Ba8Sb3AsH4 (I4mm, tetragonal) was studied in PET-MAD-S 1.6 (machine-learned potential), where its VRH shear modulus G equals 20.14 GPa, its isotropic Young's modulus in the Voigt–Reuss–Hill (VRH) scheme equals 49.87 GPa, its ω_max(Γ) of the simulation cell equals 882.5 cm-1, its mixing enthalpy with respect to P4/nmm Ba2SbH and P4/nmm Ba2AsH equals 5.369 meV per atom, its Poisson's ratio (Hill) equals 0.238 and its aggregate compressional wave velocity V_P equals 3.386 km/s.